Simulation summary

CuAu-ordered InAlAs2
functional: r²SCAN
remark: doubtful: it includes the strain energy of another functional's geometry
ΔH_mix relative to InAs (F-43m) and AlAs (F-43m): 13.04 meV atom⁻¹